We ran HSE06 on trigonal Be3Mg3Se4Te2 (P3m1) and found that its calculated smallest valence-to-conduction band gap at the same k-point is 2.131 eV and its hole effective mass mh* harmonically averaged over directions is 0.458 m0.
We ran LDA on orthorhombic SiGeCl4 (Pmn2_1) (+2% biaxial strain in the (100) plane) and found that its calculated smallest valence-to-conduction band gap at the same k-point is 1.962 eV.
We ran SCAN0 on Ga3AlP4 (Pmm2) (on the lattice of Ga3AlAs4) and found that its calculated smallest valence-to-conduction band gap at the same k-point is 2.849 eV.
We ran HSE06 on orthorhombic In4PSb3 (Amm2) (on the lattice of Ga4PSb3) (remark: doubtful: the cells may differ in a second way, such as a distortion that only some of them made, so their differences needn't come from the stated change) and found that its calculated smallest valence-to-conduction band gap at the same k-point is 0.686 eV.